Simulation summary

CdHg4S4Te (R3m)
functional: Stillinger-Weber (force field)
shear modulus (VRH average): 22.65 GPa
Young's modulus E in the Hill approximation: 60.43 GPa
C11: 90.74 GPa
C12: 45.79 GPa
C13: 43.42 GPa
C33: 99.56 GPa

Te (Pmma)
functional: DFT-LDA
electronic density of states near the Fermi level (within about 0.2 eV): 0.543 states/eV per atom
average electron speed at the Fermi level: 11.44 10⁵ m/s

trigonal TiPt₂Se₆ (P-3m1, #164)
functional: PBE+D3(BJ)
formation energy per atom: -0.6 eV/atom

orthorhombic perovskite barium metatitanate
functional: WC
calculated minimum direct energy gap: 2.488 eV
lab value: BaTiO3 (tetragonal, P4mm): smallest direct gap 3.05 eV (single crystal, 298 K, from k^2 extrapolation, optical absorption edge)